Calculations on CH3O_ads → HCHO_ads + H_ads on aluminum-terminated Ni2Al3(10-11) with RPBE//rev-vdW-DF2 (remark: the saddle is mainly another motion than the bond's breaking) yield an Ea from the adsorbed reactant of 1.62 eV.